Computed values

compound & space group & system & method & remark & result \\
\hline
Hf$_3$ZrO$_8$ & P1 & substitutional Nb impurity at the Zr site (NbZr) & r2SCAN with HSE06 band edges & - & zero phonon line (hole capture at charge 0) 3.93 eV \\
Sr$_2$Au$_2$Zn$_3$ & C2/m & - & r2SCAN & - & quadrupole coupling size (Au) 282 MHz; highest NQR line (Au) 143 MHz \\
rutile TiO$_2$ & P4$_2$/mnm & substitutional Re impurity at the Ti site (ReTi) & r2SCAN with HSE06 band edges & - & emission width at 300 K (hole capture at charge +2) 0.63 eV \\
SnGeS$_2$ & Pmc2$_1$ & - & HSE06+SOC & - & undoped Seebeck coefficient with scattering by density of states (900 K) 4 μV/K \\
Cs2Cu2IrO6 & R-3m & 193Ir Mössbauer spectrum & r2SCAN & - & quadrupole splitting (Ir) -2.72 mm/s; field gradient Vzz (Ir) -17.6 ×10²¹ V/m²; field gradient's asymmetry (Ir) 0.00 \\
VGaAl & I4/mmm & - & r2SCAN & - & energy above hull 81 meV/atom \\
CoRuSe$_4$ & P2$_1$/c & - & r2SCAN+SOC & - & orbital moments (spins along [1 0 −0.45], Co) 0.059 μB; orbital moments (spins along [1 0 −0.45], Ru) 0.014 μB; orbital moments (spins along b, Ru) 0.017 μB \\
Mg$_3$Pd$_2$AuGa$_3$ & P$\bar{6}$2m & Mössbauer signal from 197Au nuclei & r2SCAN & - & quadrupole splitting (Au) 2.21 mm/s; field gradient Vzz (Au) 20.8 ×10²¹ V/m²; field gradient's asymmetry (Au) 0.00 \\
Zr$_3$Ir$_2$Sn$_3$ & P$\bar{6}$2m & - & r2SCAN & - & field gradient Vzz (Ir) 16.8 ×10²¹ V/m²; field gradient's asymmetry (Ir) 0.00 \\
La$_3$NiIr & C2/m & - & r2SCAN & - & field gradient Vzz (Ir) -17.9 ×10²¹ V/m²; field gradient's asymmetry (Ir) 0.48 \\
TaNiRuIr & Pmmm & neutral Ir vacancy (VIr), Ir-rich & r2SCAN & - & unrelaxed formation energy 3.15 eV \\
La2W2O9 & P-1 & La on W's site, site 2i at 0.34 0.35 0.8, in the growth that favours it most & r2SCAN with HSE06 band edges & - & formation energy with Fermi level at valence band top (charge +3) 1.69 eV; formation energy with Fermi level at valence band top (charge +2) 2.31 eV; formation energy with Fermi level at valence band top (charge +1) 3.44 eV; formation energy with Fermi level at valence band top (charge 0) 5.18 eV; formation energy with Fermi level at valence band top (charge -2) 9.14 eV; formation energy with Fermi level at valence band top (charge -3) 10.86 eV \\
BaAgSF & P4/nmm & Sr on Ag's site, in the growth that favours it most & r2SCAN with HSE06 band edges & further charges may be stable & formation energy with Fermi level at valence band top (charge +1) 0.69 eV \\
Y$_2$BeO$_4$ & Pnma & conduction-band electrons & r2SCAN+SOC & - & Seebeck coefficient at 900 K (doping 1e+21 per cm³) -64 μV/K \\
Ba$_2$OTe & P4/nmm & substitutional N impurity at the O site (NO), in the growth that favours it most & r2SCAN+rVV10 with HSE06 band edges & - & formation energy with Fermi level at valence band top (charge 0) 1.14 eV \\
skutterudite LaOs$_4$Sb$_{12}$ & - & - & MS2 & - & energy of formation -0.24 eV per atom \\